Computed values

LDA predicts that Nb2Mo4IrPt intermetallic (Pm) has a shortest Pt–X distance (X in the first shell) of 2.762 Å and a maximum distance from Pt to its first-shell neighbors of 2.809 Å. PBEsol gives the vanadium platinum telluride VPtTe4 (P2/m) a shortest Pt–X distance (X in the first shell) of 2.665 Å and a maximum distance from Pt to its first-shell neighbors of 2.727 Å. PBE+D3(BJ) gives HfPtS4 (P2/m) a shortest Pt–X distance (X in the first shell) of 2.419 Å and a maximum distance from Pt to its first-shell neighbors of 2.443 Å. PBEsol predicts that the platinum palladium nickel silicide PtPd2NiSi4 (Pm) has a shortest Pt–X distance (X in the first shell) of 2.358 Å and a maximum distance from Pt to its first-shell neighbors of 2.840 Å. PBE gives Mn6PtNi5 intermetallic (P2/m) a shortest Pt–X distance (X in the first shell) of 2.641 Å and a maximum distance from Pt to its first-shell neighbors of 3.042 Å. PBE predicts that Pt4GeSi3 (Pm) has a shortest Pt–X distance (X in the first shell) of 2.418 Å and a maximum distance from Pt to its first-shell neighbors of 3.034 Å. PBE predicts that the cobalt platinum nickel silicide Co2PtNiSi4 (Pm) has a shortest Pt–X distance (X in the first shell) of 2.398 Å and a maximum distance from Pt to its first-shell neighbors of 2.850 Å. PBEsol predicts that Pt3NiGe2Si2 (Pm) has a shortest Pt–X distance (X in the first shell) of 2.419 Å and a maximum distance from Pt to its first-shell neighbors of 3.023 Å. r2SCAN predicts that ordered PtSi0.25Ge0.75 (Pm) has a shortest Pt–X distance (X in the first shell) of 2.396 Å and a maximum distance from Pt to its first-shell neighbors of 3.063 Å. PBEsol predicts that PtCu3 intermetallic (C2/m) has a shortest Pt–X distance (X in the first shell) of 2.577 Å and a maximum distance from Pt to its first-shell neighbors of 2.719 Å. PBE gives CoPt3GeSi3 (Pm) a shortest Pt–X distance (X in the first shell) of 2.422 Å and a maximum distance from Pt to its first-shell neighbors of 2.978 Å. PBE predicts that the platinum palladium nickel silicide Pt2PdNiSi4 (Pm) has a shortest Pt–X distance (X in the first shell) of 2.377 Å and a maximum distance from Pt to its first-shell neighbors of 2.912 Å.